H|Ge1Si1|Cl at −2.9% strain with 16.5×10¹² holes per cm² by r2SCAN meta-GGA → Stark-induced change in the band gap 44 meV